Simulation summary

| Crystal | System | Functional | Remark | Result |
|---|---|---|---|---|
| substitutional SH on the N site in a freestanding h-BN monolayer | - | r2SCAN+rVV10 | - | most stable charge with Fermi level in mid gap 0.00 e |
| silylation intermediate (RhCl(CO)₂ + SiHCl₃ → Rh(SiCl₃)(CO)₂ + HCl, gas phase) | singlet, whose only reacting bonds are the old Rh-Cl and the new Rh-Si, off the path | ωB97X-D3(BJ) | - | H-Cl distance (bond that the reaction forms) 2.73 Å; H-Cl Mayer bond order (bond that the reaction forms) 0.00 |
| Cl-covered Ir(111) (1.0 Cl atoms per nm² on the terrace) | etch step *IrCl2 + *Cl → IrCl3(g) (the Ir is an adatom, and takes Cl from the terrace), cell area 1.02 nm² | RPBE//r2SCAN+rVV10 | not checked against measurements; a lower path may exist; other bonds change too; the open-shell product is less sure | overall barrier (largest rise from any state to a later one, desorption included) 2.66 eV |
| encounter complex in the gas-phase protolytic reaction of ZnCl₂ with H₂O₂ yielding Zn(OOH)Cl and HCl | singlet state | r2SCAN-D4//ωB97X-D3(BJ) | not checked against measurements | enthalpy at 298 K relative to the separated reactants -62.6 kJ/mol |